| Compound | Space group | System | Theory | Remark | Result |
|---|---|---|---|---|---|
| HfSiO4 | I41/amd | Cu on Hf's site, charge +1, spin 2, about C1 symmetry, nucleus: Hf with 8 O at 2.07 to 2.28 Å, 3.88 Å from the atom with the most spin | DD-PBE0 on HSE06 geometries | a lower, rearranged state exists | spin-up minus spin-down electron count in the atom's Voronoi cell -0.011 electrons |
| reaction Co(acac)3* → Co(CH3C(O)CHC(CH2)O)(acac)2* + H* on Co/Si-terminated CoSi(100) precovered with 20.5 Co per nm² | - | 1.56 nm² cell, acac: acetylacetonate | optB88-vdW//rev-vdW-DF2 | the same calculation in rev-vdW-DF2 missed its lab check on clean surfaces' barriers | activation barrier relative to the adsorbed reactant 0.12 eV; transition-state energy relative to the gas-phase reactant -2.69 eV; change in apparent activation energy relative to the clean surface, both measured from the gas phase -1.19 eV |
| a 6-atom Pd cluster on Ti(0001) | - | lowest form found, unreacted with the surface | DFT (PBEsol) | the same calculation in r2SCAN+rVV10 missed its lab check; the program warned about an electronic state; the slab's magnetism may be an artefact | average adatom–adatom binding energy per atom of the cluster, isolated-adatom reference (positive = attractive) 0.06 eV; energy per metal atom referenced to the bulk phase of the metal -1.06 eV; average binding energy per atom of the supported cluster, free-atom reference (positive = bound) 5.50 eV; E$_{frag}$ (3 + 3 atoms, fragments adsorbed) 0.22 eV |
| monoclinic ZrO2 | P21/c | Tc on Zr's site, charge +1, spin 1, about C1 symmetry, nucleus: O with 1 Tc at 2.05 Å and 3 Zr at 2.18 to 2.31 Å, 2.05 Å from the atom with the most spin | r²SCAN on HSE06 geometries | - | ¹⁷O C$_{Q}$ -4.12 MHz; spin-up minus spin-down electron count in the atom's Voronoi cell 0.046 electrons |
| monoclinic InGaZnO$_{4}$ | P2/m, No. 10 | ($\mathrm{V_{In}}$ + $\mathrm{N_{O}}$) complex, Ga and Zn ordered in rows, charge +1, spin 1/2, on the In site with 6 O at a mean 2.19 Å and the O site with 1 Ga and 3 In at a mean 2.15 Å, about C1 symmetry, nucleus: N with 2 O at 1.37 to 1.38 Å, part of the defect and with the most spin | HSE06 hybrid DFT | - | p-orbital spin population in the atom's PAW sphere 0.515 electrons |
| AlN(0001) with 3/4 ML of F (1 ML = one per top-layer Al atom) | - | surface Al atom (bonded to 3 N; 1.8 Å below the adsorbate-free surface's top heavy atom) beside intact adsorbed EtSH, θ = 1.00 nm⁻² | r²SCAN on r²SCAN+rVV10 geometries | the slab has an unscreened polarization field; a bond of the surface opens | Bader effective charge of aluminum in the ground state 2.39 e; QTAIM charge of Al in the presence of the core hole, including the hole's charge 2.59 e |
| m-HfO$_{2}$ | - | ($\mathrm{Li_{i}}$ + $\mathrm{Sr_{Hf}}$) complex, total spin moment of 1 μB in the +2 charge state and 0 μB in the +1 charge state | HISS | such values missed their lab check | E(q = +2, R$_{eq}$ of q = +1) − E(q = +2, R$_{eq}$ of q = +2) 1.35 eV; Huang–Rhys factor S for relaxation in charge state +2 from the geometry of charge state +1 41; accepting-mode phonon energy ħΩ for charge state +2, along the +2/+1 configuration coordinate 29 meV; E(q = +1, R$_{eq}$ of q = +2) − E(q = +1, R$_{eq}$ of q = +1) 1.50 eV; Huang–Rhys factor S for relaxation in charge state +1 from the geometry of charge state +2 44; accepting-mode phonon energy ħΩ for charge state +1, along the +2/+1 configuration coordinate 30 meV |
| amorphous In-Ga-Zn oxide (In:Ga:Zn = 5:1:6) | - | Ga atom (with a share of the trapped electrons; neighbours O at 1.84, 1.86 and 1.94 Å; nearest metal Zn at 2.65 Å; 1.41 Å from the defect) at an O vacancy (charge 0; the missing O was bonded to 1 In, 1 Ga and 2 Zn; nearest metals Ga at 1.4 Å, Zn at 1.6 Å, Zn at 1.7 Å, In at 2.7 Å and Zn at 3.3 Å) | HSE06 ΔSCF on r²SCAN geometries | not checked against measurements; a learned potential made the glass | Ga 2p core-level shift (CLS) from the mean Ga binding energy in the pristine film 0.03 eV |
| cation-terminated In$_{0.5}$Ga$_{0.5}$As(001) capped with Al$_{2}$O$_{3}$ | - | Ga atom (bonded to 1 O at 1.83 Å and 2 As at 2.45 to 2.47 Å; 3.2 Å from the defect's centre; 0.6 Å into the In0.5Ga0.5As from the interface) at an O vacancy (charge +2; 0.8 Å into the amorphous Al2O3 from the interface) in a stack | r²SCAN ΔSCF on HSE06 geometries | atoms' shifts narrowly missed their lab check; one small model of the interface; the alloy is an ordered stand-in; atoms move off their sites | Ga 2p core-level shift relative to the mean binding energy inside defect-free In$_{0.5}$Ga$_{0.5}$As 1.03 eV |
| (100) surface of β-ZrF$_{4}$ | - | ligand transfer F* + TiCl4 → Cl* + TiFCl3, which hands Cl to a top Zr atom (originally bonded to 6 F; already with 2 Cl in place of as many F), 1.54 nm² supercell | rev-vdW-DF2//r²SCAN+rVV10 | not checked against measurements; other bonds change too | ΔE$_{rxn}$ (separated reactants → separated products) 0.20 eV; final-state energy before desorption, relative to the separated reactants -0.63 eV; product desorption energy 0.83 eV |
| aqueous SiF$_{3}$-OSiH$_{3}$ + HF$_{2}$⁻ reaction (Si–O cleavage, SiO$_{2}$ cluster model) | - | plus 4 explicit H2O, etchant conc. 1 M, proceeding associatively | PBE0-D3(BJ)/SMD//B3LYP-D4 | this method missed its lab check; the change with temperature is unreliable | log10 of the pseudo-first-order Eyring rate constant per bond in s⁻¹ at 80 °C and 1 mol/L etchant 6.8 |
| Rh(cyclo[CCH$_{2}$CH$_{2}$CHCHCH$_{2}$CH$_{2}$CH])* on Rh(211) precovered by O (15.0 per nm²) | - | supercell area of 1.07 nm² | RPBE//rev-vdW-DF2 | the same calculation in rev-vdW-DF2 missed its lab check on clean surfaces; the surface itself rearranges; the search may have missed a lower arrangement of the layer | reaction energy of formation from solid rhodium, gaseous CH$_{4}$ and gaseous H$_{2}$ 9.73 eV |
| gas-phase formation of Sn(CH$_{3}$O)$_{3}$Cl and HCl from Sn(CH$_{3}$O)$_{2}$Cl$_{2}$ and CH$_{3}$OH by protonolysis | - | - | transition-state theory with Eckart tunneling on r²SCAN-D4//ωB97X-D3(BJ) | the same calculation in ωB97M-V missed its lab check on rates | base-10 logarithm of the limiting high-pressure rate constant k$_{∞}$ in cm³ molecule⁻¹ s⁻¹ at 100 °C -18.9; base-10 logarithm of the limiting high-pressure rate constant k$_{∞}$ in cm³ molecule⁻¹ s⁻¹ at 200 °C -17.9; base-10 logarithm of the limiting high-pressure rate constant k$_{∞}$ in cm³ molecule⁻¹ s⁻¹ at 300 °C -17.3; base-10 logarithm of the limiting high-pressure rate constant k$_{∞}$ in cm³ molecule⁻¹ s⁻¹ at 400 °C -16.8 |
| gaseous MnCp(CO)(SMe2) | - | name: carbonyl(cyclopentadienyl)(dimethyl sulfide)manganese | ωB97M-V//ωB97X-D3(BJ) | a ground state's spin is unsure; spin-contaminated | contribution of manganese 3d atomic orbitals to the molecular orbital holding the excess electron in the dissociated anion 38 %; contribution of carbon 2p atomic orbitals to the molecular orbital holding the excess electron in the dissociated anion 36 %; contribution of oxygen 2p atomic orbitals to the molecular orbital holding the excess electron in the dissociated anion 20 %; excess-electron orbital weight outside the occupied shells of the isolated atoms (dissociated anion) 6 %; r$_{rms}$ of the excess-electron orbital (fragmented anion) 1.7 Å |
| TaCl$_{5}$ adsorbed on bare Ti-terminated TiN(111) | - | not dissociated, surface concentration 1.08E14 cm-2 | r²SCAN+rVV10 | the program warned about an electronic state; may include a change of the slab's magnetic state; the slab's magnetism is unchecked; the slab's magnetism is probably much exaggerated; at best metastable, as a reacted form is lower in r2SCAN+rVV10 | Bader charge on the adsorbate (net, positive for electron loss) -2.72 e; ΔΦ$_{ads}$ 0.26 eV; absolute value of the Hirshfeld magnetic moment on the adsorbate 0.46 μ_B |
| bare ruthenium (0001) substrate | - | band of the bend of SiH bonded to three Ru (mixed with the antisymmetric stretch of H bonded to Ru and Si; symmetric stretch of H bonded to Ru and Si; the higher in wavenumber of 2 such; one mode per cell) at the reacting site before the step SiH3* → SiH2* + H* (earlier: SiH4 dissociates at its bond to H), 1.0 nm² surface cell | r²SCAN+rVV10 | not checked against measurements; other bonds also changed, which the equation doesn't show | out-of-plane IR intensity per cell 0.0 km/mol |